Calculated properties

Calculations on the (010) face of ordered Ga₀.₂₅Al₀.₇₅P₀.₅Sb₀.₅ (#8) (slab thickness = 10.3 Å) with HISS yield a theoretical smallest direct gap of 1.740 eV.